Calculated properties

C6H10NO5P (P-1) | r²SCAN+rVV10 | formation enthalpy: -0.70 eV per atom
Cs2SeS4 (C2/m) | r²SCAN+rVV10 | formation enthalpy: -0.74 eV per atom
magnesium manganese niobium nitride (Mg2MnNbN4) (P2/m) | r2SCAN | formation enthalpy: -1.01 eV per atom
Zr-Nb-Bi compound ZrNbBi (I4/mmm) | r2SCAN | formation enthalpy: -0.27 eV per atom
KNi(SO4)F (Pna21) | r²SCAN+U | formation enthalpy: -1.96 eV per atom
C10H20ClNO3 (Cc) | r²SCAN+rVV10 | formation enthalpy: -0.36 eV per atom
zirconium telluride (Zr3Te4) (P63/m) | r²SCAN+rVV10 | formation enthalpy: -1.08 eV per atom
C16H10F6N2O2Pd (P-1) | r²SCAN+rVV10 | formation enthalpy: -0.47 eV per atom
rubidium barium nickel fluoride (RbBa2Ni2F9) (R3m) | r²SCAN+U | formation enthalpy: -3.25 eV per atom
HfNiRhIr (Pmmm) | r2SCAN | formation enthalpy: -0.70 eV per atom
thallium strontium chromium fluoride (TlSrCrF6) (Imma) | r²SCAN+U | formation enthalpy: -3.20 eV per atom
La2NCl2F (Ibam) | r2SCAN | formation enthalpy: -2.96 eV per atom